Calculated properties

Task: estimate the PW6B95-D3(BJ)//ωB97X-D3(BJ) result for the oxidative addition IrCl3(g) + HCl(g) → IrHCl4(g) (remark: the same calculation in ωB97M-V missed its lab check on transition metals' reaction enthalpies; strong spin-orbit coupling is left out).
Answer: H(products) − H(reactants) at 298 K -29.6 kJ/mol

Task: estimate the r²SCAN+rVV10 result for P21/c Hf0.5Zr0.5O2 with 6.25% of the cations replaced by Ba, charge-balanced by O vacancies at 3.12% site concentration (cell and ions relaxed to zero stress, single Hf15Zr15Ba2O62 SQS cell).
Answer: CN_eff(Ba) 5.8, mean Ba bond length 2.569 Å, CN_eff(Hf) 6.6, mean Hf bond length 2.124 Å, CN_eff(Zr) 6.5 and mean Zr bond length 2.136 Å

Q: What does one-shot HSE06 on r²SCAN+rVV10 orbitals and geometries give for a free-standing (100) film of 8 cation layers cut from anatase (I41/amd) TiO2 (2×1 cell, with 4 HF taken up on each face per 72 Å² cell) (remark: not checked against measurements; sensitive to the arrangement of H; one-shot gaps come out too wide in this compound; the k-mesh can miss a band edge)?
A: The χ (mean of both faces) is 4.45 eV and the theoretical E_gap (counting any surface states) is 4.3 eV.

Q: What does scalar-relativistic PBE0 give for an isolated system of one neutral niobium atom and one neutral tantalum atom (lowest-lying state found, measured from the free-atom dissociation limit) (remark: not checked against measurements; lacks spin-orbit coupling, which matters here)?
A: The interaction potential at an internuclear distance of 1.1 Å is 126.8 eV, the interaction potential at an internuclear distance of 1.2 Å is 75.78 eV, the interaction potential at an internuclear distance of 1.3 Å is 44.29 eV, the interaction potential at an internuclear distance of 1.4 Å is 24.73 eV, the interaction potential at an internuclear distance of 1.5 Å is 12.74 eV and the interaction potential at an internuclear distance of 1.6 Å is 5.589 eV.

Q: What does HSE06 (relaxed in HSE06) give for amorphous indium gallium zinc oxide (In:Ga:Zn = 5:1:3 in atomic ratio) with interstitial fluorine (fluoride site in the -1 state, F bound to 3 In (2.16, 2.16, 2.40 Å), EF at the CB edge, vs. ½F2) (remark: a learned potential made the glass; not checked against measurements; one site in one model; includes a lasting rearrangement of the glass)?
A: The E_f (q = -1) is -2.60 eV.

Q: What does DFT-r2SCAN give for an O atom (bonded to 3 Ga; 3.01 Å from the defect) at an O vacancy holding two H (charge +2; as one H on metal and a hydroxyl; the missing O was bonded to 4 Ga; nearest metals Ga at 1.8 Å, Ga at 2.0 Å, Ga at 2.2 Å, Ga at 2.2 Å and Ga at 3.3 Å) in a-InGaO (In:Ga = 1:2) (remark: such values missed their lab check; a learned potential made the glass)?
A: The ¹⁷O quadrupolar coupling constant C_Q is -6.02 MHz and the asymmetry parameter of the nuclear quadrupole interaction is 0.79.

Q: What does DFT-r2SCAN give for an O atom (bonded to 1 In, 1 Ga and 1 Zn; 2.93 Å from the defect) at an O vacancy holding one H (charge +1; as H on metal; the missing O was bonded to 1 In, 1 Ga and 2 Zn; nearest metals Zn at 1.8 Å, In at 2.2 Å, Zn at 2.3 Å, Zn at 3.0 Å and Ga at 3.1 Å) in a-InGaZnO4 (cooling rate 3 K/ps) (remark: not checked against measurements; a learned potential made the glass; without the cell's charged background, about 0.2 eV higher per unit of positive charge; with the core hole its sign may differ)?
A: The O 1s XPS binding energy shift (initial-state approximation) referenced to the mean of all O sites in the defect-free film is 0.29 eV and the change in the atom's initial-state O 1s binding energy on introducing the defect is -0.03 eV.

Q: What does DFT-PBEsol give for an In dopant on a Si site (In(Si)) in beta-silicon carbide (in the q = -1 charge state) (remark: from a small supercell, whose images affect the defect strongly)?
A: The onsite force constant Φii of the indium atom along any direction is 19.5 eV/Å².

Q: What does ωB97M-V//r²SCAN+rVV10 give for the reaction O-AlCl2* + H2O → O-AlCl(OH)* + HCl (co-reactant's ligand exchange; following O-H* + AlCl3 → O-AlCl2* + HCl; the grafted Al is bonded to one O and one OH of the surface) on α-cristobalite SiO2(101) with 4.9 single Si-OH groups per nm² (1.63 nm² surface cell) (remark: r2SCAN+rVV10 missed its lab check on barriers; a higher saddle may lie on the way)?
A: The forward reaction barrier from the adsorbed state is 1.10 eV, the apparent barrier referenced to separated reactants is 0.21 eV, the reverse activation energy from the adsorbed products is 0.34 eV and the overall activation energy, largest rise from any state to a later one, with desorption included is 1.11 eV.

Q: What does transition-state theory on HSE06-D3(BJ)//r²SCAN+rVV10 give for the reaction Hacac → acac* + H* (by O-H scission; Hacac = acetylacetone (enol)) on amorphous Al2O3 with 7.2 OH per 100 Å² of surface (1.11 nm² slab cell, gas phase at 10 Pa) (remark: r2SCAN+rVV10 missed its lab check on sticking probabilities; a lower path may exist; one patch of a glass that a learned potential made; the product can fall back, so it assumes a further step that takes 1 s; the slab has a lower form; with estimated vibrations)?
A: The base-10 logarithm of the per-site net rate in s⁻¹ at 150 °C, assuming no competing reactions is -3.3, the base-10 logarithm of the per-site net rate in s⁻¹ at 250 °C, assuming no competing reactions is -4.9, the base-10 logarithm of the per-site net rate in s⁻¹ at 350 °C, assuming no competing reactions is -6.4 and the base-10 logarithm of the per-site net rate in s⁻¹ at 450 °C, assuming no competing reactions is -7.6.

Q: What does r²SCAN+rVV10 give for anatase TiO2 co-doped with 1 La and 1 Ta on Ti sites per 16 formula units (most stable configuration found, fully relaxed cell, C2 symmetry, ideal anatase axes with a ≤ b) (remark: not checked against measurements)?
A: The lattice constant a is 3.796 Å, the b-axis lattice constant is 3.796 Å, the c-axis lattice constant is 10.029 Å, the V/f.u. is 36.13 Å³ and the maximum deviation of the cell angles from 90° is 0.2 degrees.

Task: estimate the DFT-HSE06 result for t-phase Hf0.5Zr0.5O2 (P42/nmc) with 18.8% Fe (cation-site basis) and 4.69% compensating O vacancies (O-site basis) (cell and ions relaxed to zero stress, single Hf13Zr13Fe6O61 SQS cell) (remark: not checked against measurements; the tetragonal cell is distorted, and is tetragonal only on average).
Answer: ⟨ε∞⟩ 4.61

Task: estimate the HISS result for an O vacancy near the interface of SiO2 deposited on the polar faces of GaN (GaN(0001)/a-SiO2, Ga face, interface 1, 1.2 Å into a-SiO2, site coordinated by 1 Ga + 1 Si) (remark: one site in one model; the same calculation in HSE06 missed its lab check).
Answer: +2/0 trap level above the GaN valence band edge 2.90 eV

Task: estimate the a mean-field microkinetic model on RPBE//rev-vdW-DF2 (worse than guessing on published processes) result for thermal-mode ALD Ir on Ir(111) (precursor: IrCl3, co-reactant: H2O) (doses: 10 Pa for 2 s then 100 Pa for 10 s, with 5 s purges) (remark: this model missed its lab check; no growth of Ir; that may be false, as this functional puts deposition too far uphill).
Answer: net Ir gain per ALD cycle at a substrate temperature of 100 °C 0.00 atoms/nm²

Task: estimate the DFT-r2SCAN result for a Zn atom (bonded to 4 O; 3.95 Å from the defect) at an O vacancy (charge +2; the missing O was bonded to 1 In and 3 Zn; nearest metals In at 2.0 Å, Zn at 2.4 Å, Zn at 2.4 Å, Zn at 2.5 Å and Zn at 3.1 Å) in amorphous In-Ga-Zn-O (In:Ga:Zn = 1:1:4) (remark: such values missed their lab check; a learned potential made the glass).
Answer: ⁶⁷Zn quadrupolar coupling constant C_Q -24.3 MHz and asymmetry parameter of the nuclear quadrupole interaction 0.60

Q: What does LAK on r²SCAN geometries give for GaAs (F-43m) with Zn replacing 1.56% of the Ga atoms (3.4×10²⁰ cm⁻³) (neutral dopants in a periodic supercell, undoped r2SCAN lattice parameters, without SOC) (remark: not checked against measurements)?
A: The energy separation of the L valley from the lowest conduction band minimum in the undoped crystal is 0.271 eV and the change with doping in the height of the L valley above the conduction band edge is 0.000 eV.

Task: estimate the r²SCAN on r²SCAN+rVV10 geometries result for the adsorbed product of the step O-H* + RuCp2 → O-Ru(C5H5)* + CpH on surface-hydroxylated m-HfO2(-111) (2.3 OH_t and 2.3 OH_br per nm²) (at a coverage of 0.76/nm²) (remark: the product may have lower forms).
Answer: adsorbate-induced vacuum level shift relative to the adsorbate-free surface -0.37 eV

Task: estimate the r²SCAN+rVV10 result for the reaction Si-O + H2O → Si-OH + H-O of one molecule with one Si-O bond in non-crystalline Si2N2O (product state for one representative 1.61 Å bond, attacked Si coordinated to 3 O and 1 N, leaving O coordinated to 2 Si at 122° to that bond) (remark: a learned potential made the glass; other bonds change too; the attacked bond doesn't fully break).
Answer: net atomic charge on the attacked Si (Bader) 3.22 e, Bader charge of the leaving oxygen -1.52 e, Bader charge q of the O from the incoming molecule -1.48 e and QTAIM charge of the transferred H atom 0.64 e

Task: estimate the r²SCAN+rVV10//rev-vdW-DF2 result for CH3CH2CH3 adsorbed on Al-terminated γ-TiAl(110) (remark: the same calculation in rev-vdW-DF2 missed its lab check on binding energies; the slab's lower magnetic state isn't used).
Answer: adsorption free energy in the harmonic approximation at 200 °C and 10 Pa 0.81 eV, adsorption free energy in the harmonic approximation at 300 °C and 10 Pa 1.02 eV and adsorption free energy in the harmonic approximation at 400 °C and 10 Pa 1.23 eV

Q: What does harmonic transition-state theory on r²SCAN+rVV10//rev-vdW-DF2 give for the decomposition SiF4* → SiF3* + F* over Si-terminated IrSi(011), indexed with b < a < c (remark: the same calculation in rev-vdW-DF2 missed its lab check on barriers)?
A: The log10 kf(200 °C) in s⁻¹ is 6.5, the log10 kf(300 °C) in s⁻¹ is 7.4, the log10 kf(400 °C) in s⁻¹ is 8.1, the base-10 logarithm of the per-site reverse rate constant in s⁻¹ at 300 °C and unit coverages is -5.1 and the log10 of the reactive sticking coefficient at 300 °C is -4.8.

Q: What does DFT-PBEsol give for vanadium on a lattice site in face-centered cubic platinum (remark: this method missed its lab check)?
A: The relaxation volume is -2.5 Å³, the dE_f/dε for biaxial strain in the (111) plane, tension positive is 36 meV/% and the dE_f/dε (uniaxial stress ∥ [100], tensile ε > 0) is 8 meV/%.

Q: What does transition-state theory with Eckart tunneling on ωB97M-V//ωB97X-D3(BJ) give for the protonolysis reaction MoCl4(g) + HI(g) → MoCl3I(g) + HCl(g) (remark: this method missed its lab check on rates)?
A: The log10 rate constant (cm3 molecule-1 s-1, 100 °C, high-P limit) is -21.3, the log10 rate constant (cm3 molecule-1 s-1, 200 °C, high-P limit) is -19.4, the log10 rate constant (cm3 molecule-1 s-1, 300 °C, high-P limit) is -18.2 and the log10 rate constant (cm3 molecule-1 s-1, 400 °C, high-P limit) is -17.3.

Q: What does r²SCAN + Boltzmann transport give for hexagonal tantalum diboride (remark: this method missed its lab check)?
A: The λa at 295 K, electron mean free path from (ρλ)_a/ρph,a is 5.04 nm, the electron mean free path λ along c at 295 K, from the ρλ product and the phonon-limited resistivity is 4.91 nm, the electron mean free path along [100], weighted by contribution to the current, at 295 K is 5.77 nm and the current-weighted electron mean free path along the c axis at 295 K is 5.67 nm.

Task: estimate the r²SCAN+rVV10 result for a substrate-free ZrO2 film with a thickness of 4 cation layers, cut parallel to the (011) plane of the polar Pca21 crystal (polar c axis, OH⁻ groups added to the positive face and H⁺ ions to the negative face, 1 of each per 38 Å² surface cell) (remark: not checked against measurements).
Answer: relative polar displacement (film center/bulk, along P_bulk) 96 %, modulus of the in-plane polar displacement uIP (cations relative to anions, slab centre) 0.231 Å and polar shift of the cation sublattice against the anion sublattice at the slab center, toward the positive face 0.163 Å